Relaxed structures from a DFT study of gaseous La(allyl)3; name: tris(allyl)lanthanum

They can include metastable forms and fragments. An ion may have rearranged or come apart. Learned potentials proposed many of the starting structures.

The neutral form of La(allyl)3 (9 C, 15 H and 1 La atoms, singlet), relaxed in ωB97X-D3(BJ):
25
pbc="F F F"
La 0.27 -0.546 -0.068
C -1.204 0.408 2.039
C -1.713 -0.862 1.82
C -0.947 -2.045 1.746
H -0.244 0.528 2.56
H -1.846 1.29 2.002
H -2.747 -0.922 1.449
H -0.021 -2.096 2.344
H -1.449 -3.006 1.596
C -1.673 0.624 -1.61
C -0.754 0.148 -2.531
C -0.265 -1.175 -2.585
H -2.371 -0.073 -1.126
H -1.944 1.681 -1.573
H -0.197 0.901 -3.107
H -0.937 -1.985 -2.253
H 0.443 -1.459 -3.369
C 2.818 -0.026 0.438
C 2.222 1.21 0.771
C 1.401 1.952 -0.061
H 3.076 -0.203 -0.62
H 3.473 -0.524 1.159
H 2.222 1.483 1.837
H 0.906 2.859 0.292
H 1.482 1.836 -1.151

The cation of La(allyl)3 (9 C, 15 H and 1 La atoms, charge +1, doublet), relaxed in ωB97X-D3(BJ):
25
pbc="F F F"
La 0.412 -0.653 0.02
C -1.037 0.338 1.938
C -1.604 -0.935 1.809
C -0.851 -2.114 1.795
H -0.113 0.435 2.53
H -1.656 1.238 1.901
H -2.644 -0.998 1.455
H 0.085 -2.14 2.38
H -1.334 -3.085 1.653
C -1.761 0.73 -1.705
C -0.801 0.235 -2.586
C -0.549 -1.124 -2.777
H -2.435 0.053 -1.163
H -1.92 1.803 -1.579
H -0.191 0.958 -3.142
H -1.19 -1.885 -2.305
H 0.188 -1.472 -3.507
C 2.791 0.028 0.729
C 2.144 1.278 0.836
C 1.389 1.842 -0.183
H 3.196 -0.25 -0.261
H 3.368 -0.361 1.574
H 2.022 1.697 1.844
H 0.842 2.775 -0.03
H 1.652 1.607 -1.227

The anion of La(allyl)3 (9 C, 15 H and 1 La atoms, charge -1, doublet), relaxed in ωB97X-D3(BJ):
25
pbc="F F F"
La -0.04 -0.05 -0.032
C 1.042 -0.058 2.497
C 1.163 -1.378 2.028
C 1.872 -1.807 0.892
H 0.457 0.156 3.396
H 1.819 0.679 2.249
H 0.467 -2.111 2.466
H 1.895 -2.866 0.622
H 2.711 -1.202 0.517
C 0.746 2.543 -0.498
C 0.788 1.905 -1.75
C 1.574 0.792 -2.101
H 0.091 3.405 -0.34
H 1.614 2.478 0.175
H -0.021 2.163 -2.45
H 1.519 0.374 -3.11
H 2.506 0.592 -1.553
C -2.51 0.241 -1.22
C -2.599 -1.038 -0.662
C -2.338 -1.397 0.666
H -2.579 1.13 -0.574
H -2.691 0.399 -2.287
H -2.695 -1.87 -1.375
H -2.398 -0.638 1.462
H -2.397 -2.442 0.984
